## H-covered Si(110) surface, apart from the reacting sites, reaction Br* + H* → HBr(g) (recombinative desorption) at two bonded surface atoms (Ge-Br and Ge-H), 1.25 nm² surface cell
HSE06-D3(BJ)//r2SCAN+rVV10 results
remark: r2SCAN+rVV10 missed its lab check on barriers
activation barrier: 2.05 eV
reverse barrier (from the adsorbed products): 0.05 eV
overall barrier (largest rise from any state to a later one, desorption included): 2.40 eV

## α-cristobalite SiO2(101) with NH2 at an areal density of 4.9 × 10¹⁴ cm⁻², reaction N-H* + AlMe3 → N-AlMe2* + CH4 (first ligand exchange), 1.63 nm² supercell
HSE06-D3(BJ)//r2SCAN+rVV10 with a ωB97M-V cluster correction results
remark: r2SCAN+rVV10 missed its lab check on barriers; the surface is metastable, as it has a lower form
activation barrier (from the adsorbed state): 1.40 eV
transition-state energy (relative to the separated reactants): -0.14 eV
reverse barrier (from the adsorbed products): 1.59 eV

## Si(100)-(2×1), with one H on each dimer atom, etch step (*Si)2Si(OH)2 + H2O(g) + NH3(g) → (*Si)Si(OH)3 + *SiH + NH3(g) (H2O breaking the Si-Si back bond, with NH3 as the proton's relay; once the site has reacted with 1 H2O), 1.18 nm² cell
r2SCAN+rVV10 results
remark: this method missed its lab check on barriers; a higher saddle may lie on the way; the saddle covers only part of the step
activation barrier (from the adsorbed state): 0.89 eV
transition-state energy (relative to the separated reactants): -0.16 eV
reverse barrier (from the adsorbed products): 1.22 eV

## uncovered Cu(100) surface, reaction MoO2Cl2 → MoO2Cl* + Cl* (dissociative adsorption), 1.01 nm² surface cell
r2SCAN+rVV10 results
remark: this method missed its lab check on barriers
activation barrier (from the adsorbed state): 0.12 eV
transition-state energy (relative to the separated reactants): -1.98 eV
reverse barrier: 0.20 eV

## bare Mo(110) slab, reaction butanal → C4H7O* + H* (by C-H scission), 1.12 nm² supercell
RPBE//r2SCAN+rVV10 results
remark: r2SCAN+rVV10 missed its lab check on barriers
activation barrier (from the adsorbed state): 0.35 eV
transition-state energy (relative to the separated reactants): -0.65 eV

## β-ZrF4(-111), ligand transfer F* + Si(CH3)4 → CH3* + SiF(CH3)3, which hands CH3 to a top Zr atom (originally bonded to 6 F), 1.80 nm² cell
r2SCAN+rVV10 results
remark: this method missed its lab check on barriers
activation barrier (from the adsorbed state): 1.86 eV
transition-state energy (relative to the separated reactants): 1.36 eV
reverse barrier (from the adsorbed products): 1.41 eV
overall barrier (largest rise from any state to a later one, desorption included): 1.86 eV

## a-Si3N4 (NH2 areal density = 4.3 nm⁻², NH areal density = 4.3 nm⁻²), etch step (*N)2SiF2 + HF(g) + H2O(g) → (*N)SiF3 + *NH + H2O(g) (HF breaking the Si-N back bond, with H2O as the proton's relay; once the site has reacted with 1 HF), Si center, neighbors before reaction F (1.59 Å), F (1.61 Å), N (1.73 Å) and N (1.75 Å), scission of the 1.73 Å bond, 1.16 nm² cell
HSE06-D3(BJ)//r2SCAN+rVV10 with a ωB97M-V cluster correction results
remark: r2SCAN+rVV10 missed its lab check on barriers; its edge-sharing tetrahedra may be unusually reactive; one patch of a glass that a learned potential made; one site of one small amorphous model; the surface is metastable, as it has a lower form
activation barrier (from the adsorbed state): 1.38 eV
transition-state energy (relative to the separated reactants): 0.37 eV
reverse barrier (from the adsorbed products): 1.07 eV

## amorphous HfO2 with 6.7 OH per nm², reaction C4H10O3P* + H* → BuPO3H2 at a full inhibitor layer of butylphosphonic acid (bound by BuPO3H2 + OH* → PC4H10O3* + H2O; 3.3 per nm²), 1.19 nm² cell
HSE06-D3(BJ)//r2SCAN+rVV10 results
remark: r2SCAN+rVV10 missed its lab check on layers' densities and losses; an unconfirmed saddle; one patch of a glass that a learned potential made; other bonds change too
activation barrier: 0.81 eV

## (111)-oriented germanium in which every top surface atom carries one H atom, etch step (*Ge)3GeH + HF(g) + H2O(g) → (*Ge)2GeHF + *GeH + H2O(g) (HF breaking the Ge-Ge back bond, with H2O as the proton's relay), 1.25 nm² surface cell
HSE06-D3(BJ)//r2SCAN+rVV10 with a ωB97M-V cluster correction results
remark: r2SCAN+rVV10 missed its lab check on barriers
activation barrier (from the adsorbed state): 2.59 eV
transition-state energy (relative to the separated reactants): 1.97 eV
reverse barrier (from the adsorbed products): 1.65 eV

## fluorinated bixbyite In2O3(111) at a bridging F coverage of 3.4 nm⁻², etch step *InF + *O + HF(g) + H2O(g) → *InF-F + *O-H + H2O(g) (HF splitting its H-F bond over InF and O, with H2O as the proton's relay), at a site with one In that starts bonded to O at 2.15, O at 2.16, O at 2.20, O at 2.25, O at 2.27 and F at 2.28 Å, 1.78 nm² cell
r2SCAN+rVV10 results
remark: not checked against measurements; no saddle was found; the barrier from the intact adsorbed state is unknown; the path is probably at a poor site
activation barrier (from the start of the path): 0.00 eV

## Nb (110) surface, no adsorbates, etch step HBr(g) → Br (on 4 Nb) + H (on 3 Nb) (HBr breaking its H-Br bond), 1.23 nm² surface cell
r2SCAN+rVV10 results
remark: not checked against measurements; no saddle was found
activation barrier (from the start of the path): 0.00 eV

## 4H-SiC(000-1) (rest of the surface covered with H), reaction CH3* + H* → CH2* + H2(g) (elimination from an adsorbed fragment; the group's H leaves with the other site's H) at two neighbouring top atoms (C-CH3 and C-H), 0.98 nm² supercell
rev-vdW-DF2//r2SCAN+rVV10 results
remark: not checked against measurements
activation barrier: 3.98 eV
reverse barrier (from the adsorbed products): 0.08 eV